Calculated properties

We ran PBEsol on HSE06 geometries on aluminum-site molybdenum in alpha-alumina in R-3c, no. 167 (charge +1, spin 1, about C1 symmetry, nucleus: O with 3 Al at 1.85 to 2.01 Å and 1 Mo at 1.99 Å, 1.99 Å from the atom with the most spin) and found that its isotropic ¹⁷O hyperfine coupling a is 0.90 MHz, its axial ¹⁷O hyperfine coupling b (A∥ = a + 2b) is 3.33 MHz, its quadrupole coupling eQVzz/h of ¹⁷O is 1.91 MHz and its net spin on the atom (in its Voronoi cell) is 0.104 electrons.
We ran r2SCAN ΔSCF on B on N's site next to Be on B's site in h-BN in P63/mmc (at the measured lattice, charge +3, atom: B with 3 N at 1.50 to 1.54 Å and 1 Be at 2.00 Å, part of the defect) (remark: such values missed their lab check, which had only other elements) and found that its initial-state part of the B 1s shift (relative to the perfect crystal) is 5.43 eV.
When the reaction Al* + F* + Zn(C2H5)2(g) → Al(C2H5)* + ZnF(C2H5)(g) at a top Al atom (originally bonded to 5 F) on α-AlF3(11-20) (1.39 nm² cell) is calculated with RPBE//r2SCAN+rVV10 (remark: not checked against measurements), the reaction energy of the ligand's uptake is 0.76 eV.
We ran PW6B95-D3(BJ)//ωB97X-D3(BJ) on the reactant complex of the gas-phase protolysis TaH3Cp2 + HCOOH → TaH3(HCOO)Cp + CpH (2S+1 = 1) (remark: not checked against measurements) and found that its enthalpy at 298 K relative to the separated reactants is -38.6 kJ/mol.
When gaseous Cu(nacnac)(OH2)⁺ (doublet, cation of: aqua(N,N'-dimethyl-2,4-pentanediiminato)copper) is calculated with ωB97X-D3(BJ) (remark: a structure keeps a stray imaginary mode), the zero-point energy is 5.901 eV.
When interstitial In in ZrSi2 in Cmcm is calculated with r²SCAN (remark: not checked against measurements; it pushes an atom of Si off its site), the solution energy (against bulk In) is 3.80 eV.
When oxygen-site selenium in monoclinic zirconia in P2₁/c, no. 14 (charge +1, spin 1/2, on the O site with 3 Zr at a mean 2.09 Å, about C1 symmetry, nucleus: Zr with 6 O at 2.05 to 2.28 Å and 1 Se at 2.54 Å, 2.54 Å from the atom with the most spin) is calculated with DD-PBE0 on HSE06 geometries (remark: this charge is never the stable one; the isotropic part is numerically unsure by about 3 MHz; the isotropic part lacks core polarization), the isotropic ⁹¹Zr hyperfine coupling a is -14.8 MHz.
When a surface O atom (bonded to H and Si, and to Ga of the adsorbate; donating an H bond to O; 0.1 Å below the adsorbate-free surface's top heavy atom) beside intact adsorbed GaCl3 on (0001) surface of α-quartz (SiO₂) with 9.7 geminal silanol groups per nm² (at a coverage of 0.70/nm²) is calculated with r2SCAN ΔSCF on r2SCAN+rVV10 geometries (remark: its lab check passed, but had no case like this), the core-level O 1s binding energy (from the vacuum level of the adsorbate-free surface, calibrated to one measured line) is 538.98 eV, the core-level O 1s binding-energy shift (relative to the substrate's own line) is 0.98 eV, the initial-state part of the O 1s shift (relative to the substrate's own line) is 1.06 eV and the final-state (screening) part of the O 1s shift (relative to the substrate's own line) is -0.08 eV.
We ran DD-PBE0 on HSE06 geometries on La on Hf's site next to Sc on Hf's site in HfZrO4 in Pc (polar orthorhombic phase, Hf and Zr in alternate (001) planes, charge -1, spin 1/2, about C1 symmetry, nucleus: Zr with 7 O at 2.03 to 2.30 Å, 3.96 Å from the atom with the most spin) (remark: this charge is never the stable one; the isotropic part lacks core polarization) and found that its axial ⁹¹Zr hyperfine coupling b (A∥ = a + 2b) is -5.56 MHz.
When three-coordinate As bonded to three C atoms in place of a dangling-bond Si near the boundary between SiO₂ and the ±(0001) faces of 4H-SiC (depth 0.8 Å in the 4H-SiC, SiO₂ on Si-face (0001), interface 1) is calculated with HISS (remark: one site in one model; one charge is only metastable; the same calculation in HSE06 missed its lab check), the transition level above valence band of 4H-SiC (+2/+1) is -0.26 eV.
We ran r2SCAN on HSE06 geometries on silicon-site copper in 3C-silicon carbide in F-43m, no. 216 (3C polytype, charge -2, spin 1/2, about C1 symmetry, nucleus: C with 4 Si at 1.87 to 1.91 Å, 4.76 Å from the atom with the most spin, the lower in isotropic coupling's size of 2 such) (remark: in a test radical the isotropic part was over 25% off the all-electron value) and found that its isotropic ¹³C hyperfine coupling a is 10.7 MHz and its axial ¹³C hyperfine coupling b (A∥ = a + 2b) is 1.96 MHz.
We ran LAK on r2SCAN geometries on an O vacancy with one H 3.3 Å away (charge 0; as H on metal; the missing O was bonded to 4 Zn; the metals nearest to the vacant site are In at 1.8 Å, Zn at 2.0 Å, Zn at 2.1 Å, In at 2.5 Å and Zn at 3.4 Å) in amorphous indium zinc oxide with an atomic In:Zn ratio of 1:5 (remark: not checked against measurements; a learned potential made the glass; it may ionize in a larger cell; this form is never the stable one in HSE06) and found that its standard deviation of the whole ESR pattern from In, Ga and H hyperfine splittings is 105.7 mT, its standard deviation of the whole ESR pattern from In, Ga and H hyperfine splittings (without the nucleus that adds most) is 5.0 mT and its participation ratio of the spin (as a share of a cell of about 150 atoms) is 0.073.
We ran RPBE on Ge impurity at the Sigma 11 (113) symmetric tilt boundary about [1-10] in fcc Ir (0.86 nm² per solute atom) (remark: the same calculation in r2SCAN missed its lab check) and found that its segregation energy from a substitutional site in bulk Ir (negative if bound) (most stable site) is -0.54 eV.
When a C atom (in C5H7O2; bonded to O and 2 C; one of 2 alike) of reacted acetylacetone (enol) (split into C5H7O2 (on La) and H (on O)) on hydroxylated hexagonal La₂O₃(0001) with a surface OH concentration of 10.0 × 10¹⁴ cm⁻² (at a coverage of 0.83/nm²) is calculated with r2SCAN ΔSCF on r2SCAN+rVV10 geometries (remark: its lab check passed, but had no case like this; one of several forms of this termination; the surface is metastable, as it has a lower form; other products may be lower; a little less sure, as it converged slowly), the core-level C 1s binding energy (from the vacuum level of the adsorbate-free surface, calibrated to one measured line) is 290.90 eV.
When Cl migration by the interstitial mechanism in Ta2C in P-3m1 (at rest Cl takes a site of C and pushes that atom out, at the highest saddle for diffusion within the (001) plane, Cl next to 4 Ta and 1 C) is calculated with r²SCAN (remark: rough, from a coarse k-mesh), the relaxation volume is 19.0 Å³.
We ran HSE06//r2SCAN+rVV10 on a reconstructed hydroxylated tetragonal SrTiO₃(001), SrO-terminated, with OH bridging two Sr and lattice OH, after replacing 6.6 OH per nm² by Br (surface area of 1.21 nm² per cell) (remark: a rebuilt layer, which a real surface needn't reach) and found that its highest occupied level of the slab's upper half (relative to vacuum) is -7.38 eV and its lowest unoccupied level of the slab's upper half (relative to vacuum) is -4.58 eV.
When gaseous ZnClBr (name: bromochlorozinc) is calculated with G0W0@ωB97X-D3(BJ)//ωB97X-D3(BJ) (remark: not checked against measurements), the binding energy of occupied level 2 (counted from the highest, with levels of like energy grouped) is 12.1 eV, the binding energy of occupied level 3 (counted from the highest, with levels of like energy grouped) is 12.6 eV, the binding energy of occupied level 4 (counted from the highest, with levels of like energy grouped) is 13.7 eV, the binding energy of occupied level 5 (counted from the highest, with levels of like energy grouped) is 18.7 eV, the binding energy of occupied level 6 (counted from the highest, with levels of like energy grouped) is 18.9 eV and the binding energy of occupied level 7 (counted from the highest, with levels of like energy grouped) is 24.3 eV.
When Bi migration by the vacancy mechanism in Re in P63/mmc (on Re's site, paired with a vacancy of Re) is calculated with optB86b-vdW on r2SCAN geometries (remark: not checked against measurements), the migration barrier (in all three dimensions) is 2.06 eV, the top of the highest hop in which the guest moves (above the lowest guest-vacancy pair) is 0.71 eV and the solute-vacancy binding energy (positive if they attract) is 0.86 eV.
We ran r²SCAN on an O atom (bonded to 1 In, 1 Ga and 2 Zn; 3.72 Å from the defect) at interstitial H (charge +1; as a hydroxyl; nearest metals Zn at 2.3 Å, Ga at 2.5 Å, Zn at 2.5 Å, In at 2.7 Å and Ga at 2.9 Å) in amorphous In-Ga-Zn-O (In:Ga:Zn = 2:1:2) (remark: such values missed their lab check; a learned potential made the glass) and found that its quadrupole coupling C_Q of ¹⁷O is 1.24 MHz and its field-gradient asymmetry η is 0.88.
When Al(N(CH3)2)3 adsorbed on Al-terminated θ-CuAl2(001) precovered with 8.2 Cl per nm² (1.83 nm² cell) is calculated with RPBE//rev-vdW-DF2 (remark: the same calculation in rev-vdW-DF2 missed its lab check on clean surfaces; the surface itself rearranges), the adsorption energy (negative if bound) is 0.35 eV.
When the band of the symmetric Si-Cl stretch of Cl bonded to Si (mixed with the Si-Si stretch of Si bonded to three Cl and Si; the highest in wavenumber of 3 such; one mode per cell) at the reacting site before the step O-Si(SiCl3)Cl2* + H2O → O-Si(SiCl3)Cl(OH)* + HCl (earlier: Si2Cl6 binds at O-H and loses Cl as HCl; SiCl3 = trichlorosilyl) on amorphous InGaZnO₄ with a surface OH density of 6.9 nm⁻² (in-plane cell area of 1.2 nm²) is calculated with r2SCAN+rVV10 (remark: not checked against measurements; one small patch, and a learned potential made the glass), the infrared intensity (per cell, field normal to the surface) is 4.1 km/mol.
We ran r2SCAN on r2SCAN+rVV10 geometries on an Al atom (bonded to C and 2 Cl, and to 2 Mo of the surface) of intact adsorbed AlMeCl2 on clean Mo(110) (at a coverage of 0.89/nm²) (remark: at best metastable, as a reacted form is lower) and found that its Bader charge of Al (ground state) is 1.88 e, its Bader charge of Al (with the core hole, counting its charge) is 1.23 e and its adsorbate's gain of Bader electrons with the core hole (which overstates the charge transfer) is 1.34.
We ran LAK ΔSCF on r2SCAN geometries on an In atom (with a share of the trapped electrons; neighbours O at 2.13, 2.17, 2.19 and 2.33 Å; nearest metal In at 2.98 Å; 3.35 Å from the defect) at interstitial H (charge -1; as a hydroxyl; nearest metals In at 2.4 Å, In at 2.5 Å, Zn at 2.6 Å, In at 2.7 Å and In at 2.8 Å) in amorphous indium zinc oxide with an atomic In:Zn ratio of 2:1 (remark: not checked against measurements; a learned potential made the glass; it may ionize in a larger cell; metals trap two of the electrons, and in HSE06 such forms are almost never as stable as charge +1; includes a lasting rearrangement of the glass; without the cell's charged background, about 0.2 eV higher per unit of positive charge) and found that its core-level In 3d binding-energy shift (relative to its element's mean in the defect-free film) is -0.28 eV.
When a single cobalt adatom on the (111) surface of rhodium with quarter-monolayer chlorine coverage is calculated with GGA-PBEsol (remark: the added element's arrangement is assumed), the distance to the nearest Cl atom (at its lowest site) is 2.14 Å, the height above the clean surface's outermost atom (at its lowest site) is 0.06 Å, the Bader charge (at its lowest site) is 0.63 e and the magnitude of its Hirshfeld spin moment (at its lowest site) is 1.74 μB.